Computed values

Y5NiAu4 (P4/mmm, #123)
functional: r2SCAN meta-GGA
bulk modulus: 94 GPa

CoC4O4·4H2O (C2/c, #15)
functional: r2SCAN+U+rVV10
bulk modulus: 32 GPa

Gd2YN3 (P-3m1, #164)
functional: r2SCAN meta-GGA
bulk modulus: 163 GPa

Hg2Te2O7 (C2/c)
functional: r2SCAN meta-GGA
bulk modulus: 87 GPa

ZrSnSe3S (Pmn2_1, #31)
functional: r2SCAN+rVV10
bulk modulus: 30 GPa

Sc5Au4Zn (P4/mmm, #123)
functional: r2SCAN meta-GGA
bulk modulus: 108 GPa

AgAl5Se8 (C2, #5)
functional: r2SCAN meta-GGA
bulk modulus: 42 GPa

C15 GdNi2
functional: r2SCAN meta-GGA
bulk modulus: 125 GPa

Mg2RuSn (P6_3/mmc, #194)
functional: r2SCAN meta-GGA
bulk modulus: 91 GPa

SmCoIn5 (P4/mmm, #123)
functional: r2SCAN meta-GGA
bulk modulus: 76 GPa

C12H19N5O2 (P-1)
functional: r2SCAN+rVV10
bulk modulus: 16 GPa

Ti7Cl16 (P21/c)
functional: r2SCAN+U
bulk modulus: 15 GPa

Hf4Ru5In (P4/mmm, #123)
functional: r2SCAN meta-GGA
bulk modulus: 204 GPa

MoBe22 (Fd-3m, #227)
functional: r2SCAN meta-GGA
bulk modulus: 134 GPa

Sr2NiAuSn4 (Amm2, #38)
functional: r2SCAN meta-GGA
bulk modulus: 60 GPa

LaPdSb (F-43m)
functional: r2SCAN+rVV10
bulk modulus: 86 GPa

CuAuSeS3 (P2_1/m, #11)
functional: r2SCAN meta-GGA
bulk modulus: 44 GPa

BaZn2Ge2 (I4/mmm)
functional: r2SCAN meta-GGA
bulk modulus: 59 GPa

PbCu2SiS4 (P3_221, #154)
functional: r2SCAN meta-GGA
bulk modulus: 60 GPa

o-zirconium(IV) nitride
functional: r2SCAN meta-GGA
bulk modulus: 206 GPa
measured: Zr3N4 (cubic (c-Zr3N4), I-43d): bulk modulus = 219 GPa

LaY2Cu6 (P6/mmm, #191)
functional: r2SCAN meta-GGA
bulk modulus: 80 GPa

CaInSn (P6_3/mmc, #194)
functional: r2SCAN meta-GGA
bulk modulus: 42 GPa

SrLaZnIn (F-43m, #216)
functional: r2SCAN meta-GGA
bulk modulus: 40 GPa

insoluble anhydrite (calcium sulfate)
functional: r2SCAN meta-GGA
bulk modulus: 69 GPa
measured: bulk modulus = 56.1 GPa (anhydrite)